[DFT-HSE06] MgCu2SiS2Se2 (C2, No. 5), neutral magnesium self-interstitial (Mg_{i}), 32-atom cell: largest displacement magnitude among host-lattice atoms = 2.163 Å
[DFT-r2SCAN] K2Y4Cu4Se9 (C2/m), neutral Cu interstitial, 38-atom cell: largest displacement magnitude among host-lattice atoms = 0.176 Å
[DFT-r2SCAN] Sr2AuAg3Al4 (P-4m2, No. 115), neutral strontium self-interstitial (Sr_{i}), 30-atom cell: largest displacement magnitude among host-lattice atoms = 1.347 Å
[DFT-r2SCAN] Sn2Si5CGe6 (P1), neutral Sn vacancy, 42-atom cell: largest displacement magnitude among host-lattice atoms = 0.427 Å